[DFT (PBEsol)] Fr2AsOF5 (I4mm), -0.8% [110] uniaxial strain: elastic strain energy = 0.116 meV atom⁻¹, applied uniaxial stress (σ > 0 for tension) = -0.121 GPa
[rSCAN] HfPtNi4 (F-43m): DOS near EF (about ±0.2 eV) = 0.906 states/eV per atom
[SevenNet-0+D3(BJ) (machine-learned potential)] Sc2CF2 (R-3m) (remark: without LO-TO splitting): top zone-centre optical mode = 528 1/cm
[DFT (PBEsol)] copper gallium oxide (CuGaO2) (Pm) (remark: doubtful: the average over energy may be far from the value at the Fermi level itself, and can even change the other way): DOS near EF (about ±0.4 eV) = 0.308 states/eV per atom
[PET-MAD-S 1.6 (machine-learned potential)] Ga4Al3P2As5 (Imm2): ΔEf = -0.53 eV atom⁻¹
[MACE-MPA-0 (machine-learned potential)] LiHf3O6 (Cm): Hill-averaged shear modulus GH = 56.48 GPa, Young's modulus (Voigt–Reuss–Hill average) = 151.3 GPa, Poisson's ratio (Hill) = 0.340, longitudinal sound velocity vl (polycrystalline) = 5.227 km/s, isotropic aggregate VS = 2.575 km/s, θD from the mean sound velocity = 371.4 K
[WC] PbZn4S3Se2 (I4mm): DOS near EF (about ±0.2 eV) = 0.096 states/eV per atom
[DFT (PBEsol)] Rh3Zn2Sb (P-3m1), -0.8% [11-20] uniaxial strain: DOS near EF (about ±0.2 eV) = 0.456 states/eV per atom
[MACE-MPA-0 (machine-learned potential)] ZnAsP (P3m1): ΔEf = 0.13 eV atom⁻¹
[PBEsol+DMFT] YNi4Si6 (I-42m): largest local d moment surviving at long times in the paramagnet = 0.018 μB, maximum short-time (τ = 0) d-shell moment = 0.964 μB, quasiparticle mass enhancement factor m*/mb = 1.071
[hybrid DFT (HSE06)] PdPt2NiGe2 (P3m1), under an applied pressure of 1.5 GPa: theoretical energy band gap = 0.00 eV
[PBEsol+SOC] NbMoO5 (P4/n), using the VMoO5 cell parameters: DOS near EF (about ±0.4 eV) = 0.359 states/eV per atom
[DFT (PBEsol)] MgZn3STe3 (Amm2), +2% [100] uniaxial strain, lateral dimensions fixed: effective mass of electrons = 0.10 m0
[DFT (PBEsol)] Fe3AlSn2 (P6/mmm) (remark: without LO-TO splitting): top zone-centre optical mode = 337 1/cm
[DFT-LDA] Rh3In4 (R-3m): average volume per atom = 17.6 Å3/atom
[DSH] Mg2CdZnS4 (P3m1), biaxial ε∥ = +2.4%, (0001) plane: theoretical direct band gap = 3.715 eV
[DFT (PBEsol)] MgLuAg2 (P4/mmm): DOS near EF (about ±0.2 eV) = 0.509 states/eV per atom, average band velocity magnitude at EF = 6.641 10⁵ m/s, Hill-averaged shear modulus GH = 30.06 GPa, Young's modulus (Voigt–Reuss–Hill average) = 79.49 GPa, second-order elastic constant C11 = 92.44 GPa, second-order elastic constant C12 = 62.04 GPa
[DFT (PBEsol)] HfTi2NiSi4 (Pm): average volume per atom = 14.4 Å3/atom
[MVS] PdAl2Br4Cl2 (I4/mmm), using the PdTl2Br4Cl2 cell parameters: DOS near EF (about ±0.2 eV) = 0.251 states/eV per atom
[DD-RSH-CAM] C3H5AuFN (P21/m): theoretical energy band gap = 6.80 eV
[HSE12s] TaWNbC3 (P3m1): theoretical energy band gap = 0.00 eV
[DFT (PBEsol)] CaCoNiSn2 (I-4m2) (remark: without LO-TO splitting): top zone-centre optical mode = 244 1/cm
[PBEsol+SOC] GdAuCu4 (F-43m): DOS near EF (about ±0.2 eV) = 0.513 states/eV per atom
[HSEsol+SOC] PbSiCl6 (Fm-3m): theoretical energy band gap = 2.65 eV
[rev-vdW-DF2] VW2S6 (Cm), on the lattice of TaW2S6 (remark: doubtful: the average over energy may be far from the value at the Fermi level itself, and can even change the other way): DOS near EF (about ±0.2 eV) = 0.364 states/eV per atom
[DFT (PBEsol)] Fe3Co2Pt (P-3m1), on the lattice of Fe3Co2Ni: DOS near EF (about ±0.2 eV) = 1.030 states/eV per atom, spin polarization near the Fermi level = -67.85 %, maximum spin magnetic moment on a single atom = 2.597 μB
[DFT (PBEsol)] 36H-silicon carbide, +1.5% [0001] uniaxial strain: elastic strain energy = 3.800 meV atom⁻¹, applied uniaxial stress (σ > 0 for tension) = 7.795 GPa
[hybrid DFT (HSE06)] Ti6In2N (P-3m1): average volume per atom = 16.1 Å3/atom
[DFT (r2SCAN)] Ca3MgZn2N2As2 (Pm): average volume per atom = 18.6 Å3/atom
[PET-OMat-S (machine-learned potential)] LaNiCoSn2 (P4/nmm): second-order elastic constant C11 = 135.4 GPa, second-order elastic constant C12 = 47.20 GPa, second-order elastic constant C13 = 83.55 GPa, second-order elastic constant C33 = 116.1 GPa, second-order elastic constant C44 = -8.51 GPa
[hybrid DFT (HSE06)] MoPtGe (Pnma): DOS near EF (about ±0.4 eV) = 0.443 states/eV per atom
[DFT (PBEsol)] KCN (Cc), at 0.5 GPa: distance from N to its farthest first-shell neighbor = 1.176 Å, ΔV/V0 = -2.727 %